α-silicon nitride / GFN1-xTB (tight binding) / electron band mass: 0.88 m_e; vs measured: Si3N4 (amorphous): electron mass = 0.5 m_e (film, approximate value)